[DFT-r2SCAN] V2Ca3H4Si2O8 (I41/acd): mass per unit volume = 3.12 g cm⁻³, formation energy ΔEcp relative to the most competing phases = 64 meV atom⁻¹, cohesive energy Ec = 5.31 eV/atom
[r2SCAN+rVV10] CuAl2PN4 (Pmn21): mass per unit volume = 4.25 g cm⁻³, formation energy ΔEcp relative to the most competing phases = -49 meV atom⁻¹, cohesive energy Ec = 5.35 eV/atom
[DFT-r2SCAN] Nb4Ta3B4C4 (Immm): mass per unit volume = 10.25 g cm⁻³, formation energy ΔEcp relative to the most competing phases = 14 meV atom⁻¹, cohesive energy Ec = 7.73 eV/atom, density of states at the Fermi level = 0.19 per eV per atom
[r2SCAN+rVV10] CuCsTeS7 (C2): mass per unit volume = 3.24 g cm⁻³, cohesive energy Ec = 3.13 eV/atom
[DFT-r2SCAN] PdPt3Pb4 (P63/mmc): mass per unit volume = 14.19 g cm⁻³, formation energy ΔEcp relative to the most competing phases = 0 meV atom⁻¹, cohesive energy Ec = 4.36 eV/atom, density of states at the Fermi level = 0.45 per eV per atom
[r2SCAN+rVV10] SnSi5 (C2/m): mass per unit volume = 3.20 g cm⁻³, formation energy ΔEcp relative to the most competing phases = 60 meV atom⁻¹, cohesive energy Ec = 4.53 eV/atom
[r2SCAN+rVV10] Sc6Ge5Se18 (P-3m1): mass per unit volume = 4.77 g cm⁻³, formation energy ΔEcp relative to the most competing phases = 113 meV atom⁻¹, cohesive energy Ec = 4.30 eV/atom, density of states at the Fermi level = 0.62 per eV per atom
[r2SCAN+rVV10] TiZnN2 (P21): mass per unit volume = 4.92 g cm⁻³, formation energy ΔEcp relative to the most competing phases = 27 meV atom⁻¹, cohesive energy Ec = 5.13 eV/atom